{"formula": "A-La₂O₃", "case": "nitrogen-zirconium pair (NO–ZrLa), charge 0, O site (CN = 4), C3v", "xc": "PBEsol at r2SCAN's lattice", "d(N–Zr) at the defect [Å]": 1.964}